With r2SCAN, we obtain for one excess H2O in molecular or dissociated (2 OH) form in a-InGaZnO (In/Ga/Zn = 1/3/2) (at a site beside a void where it rests at charge 0 as two hydroxyls, with O bonded to Ga at 1.81 Å, Zn at 1.97 Å, and O bonded to Ga at 1.91 Å, Ga at 2.05 Å, Zn at 2.24 Å) (remark: a learned potential made the glass; not checked against measurements, and a related check on crystals missed; one site in one model) an energy of two hydroxyls relative to the intact molecule of -0.25 eV.